DFT results

| Compound | Space group | Case | Functional | Result |
|---|---|---|---|---|
| BaLa$_3$In$_2$ | Pmc2$_1$ | - | r2SCAN | density of states within about 0.4 eV of the Fermi energy 0.962 states/eV per atom |
| Ca6Au5Cu | Cmmm | - | PBEsol | density of states within about 0.4 eV of the Fermi energy 0.629 states/eV per atom |
| Sc4SbTe3 | Cmmm | As substituting for Sb, 1 in 4 | PBEsol | density of states within about 0.4 eV of the Fermi energy 0.618 states/eV per atom |
| Ta$_4$VMo | I4/mmm | - | HISS | density of states within about 0.4 eV of the Fermi energy 0.902 states/eV per atom; ΔE$_{mix}$ vs. P4/mmm Ta$_2$Mo and P4/mmm Ta$_2$V 4.100 meV per atom |
| PdGeSe$_4$ | P$\bar{1}$ | - | HISS | density of states within about 0.4 eV of the Fermi energy 0.118 states/eV per atom |
| ScRuGa$_3$ | Pm$\bar{3}$m | gallium-site tin (14-fold site), site fraction 1/18 | PBEsol | density of states within about 0.4 eV of the Fermi energy 0.352 states/eV per atom |
| rock salt TiN | - | titanium-site barium, site fraction 1/27 | M11-L | density of states within about 0.4 eV of the Fermi energy 0.458 states/eV per atom |
| SrIrIn$_6$ | Pmma | neutral iridium-site vacancy, calculated in a cell of 32 atoms | vdW-DF3-opt2 | density of states within about 0.4 eV of the Fermi energy 0.399 states/eV per atom |
| ZrCo$_3$B$_2$ | R$\bar{3}$m | zirconium-site tantalum (site 1 of 2), site fraction 1/6 | HSE06 | density of states within about 0.4 eV of the Fermi energy 0.282 states/eV per atom |
| WMo5Ir4Pt2 | Pmm2 | - | PBEsol | density of states within about 0.4 eV of the Fermi energy 0.641 states/eV per atom |
| ScZnGaAl | Pmmm | scandium-site hafnium, site fraction 1/8 | BEEF-vdW | density of states within about 0.4 eV of the Fermi energy 0.314 states/eV per atom |
| In$_4$SSe$_2$Te$_3$ | Cm | tellurium-site bismuth (site 1 of 3), site fraction 1/9 | r²SCAN+D3(BJ) | density of states within about 0.4 eV of the Fermi energy 0.240 states/eV per atom |
| L12 TiRh$_3$ | - | rhodium-site magnesium, site fraction 1/24 | r2SCAN | density of states within about 0.4 eV of the Fermi energy 0.834 states/eV per atom |
| Y3ZrAs4 | Cmmm | - | r²SCAN+D3(BJ)+SOC | density of states within about 0.4 eV of the Fermi energy 0.250 states/eV per atom |
| B20 NiSi | P2$_1$3 | silicon-site tin, Sn doping level: 12.5% | LDA | density of states within about 0.4 eV of the Fermi energy 0.367 states/eV per atom |
| Ti$_6$Ga$_2$P | P$\bar{6}$2m | titanium-site hafnium (12-fold site), site fraction 1/18 | HSE06 | density of states within about 0.4 eV of the Fermi energy 0.610 states/eV per atom |
| ScPdNiSi3 | C2/m | Pt substituting for Pd, 1 in 8 | HSEsol | density of states within about 0.4 eV of the Fermi energy 0.286 states/eV per atom |
| Ti$_2$Ni$_3$ | Cmcm | - | r²SCAN+rVV10 | density of states within about 0.4 eV of the Fermi energy 0.704 states/eV per atom |
| IrNiSe$_4$ | C2/m | - | vdW-DF-cx | density of states within about 0.4 eV of the Fermi energy 0.478 states/eV per atom |
| RbO$_8$ | P$\bar{1}$ | rubidium-site barium, Ba doping level: 16.7% | LDA | density of states within about 0.4 eV of the Fermi energy 0.392 states/eV per atom |
| W$_2$TiMoTe$_8$ | P1 | neutral antisite tellurium on the tungsten sublattice, calculated in a cell of 24 atoms | rVV10 | density of states within about 0.4 eV of the Fermi energy 0.654 states/eV per atom |
| Rh$_3$PtTe$_8$ | C2/m | - | HSE06 | density of states within about 0.4 eV of the Fermi energy 0.360 states/eV per atom |
| Sc$_2$Pt$_9$Bi | P4/mmm | - | HSE06 | density of states within about 0.4 eV of the Fermi energy 0.384 states/eV per atom |
| La$_8$Sn$_5$Te | I$\bar{4}$ | - | HISS | density of states within about 0.4 eV of the Fermi energy 0.643 states/eV per atom |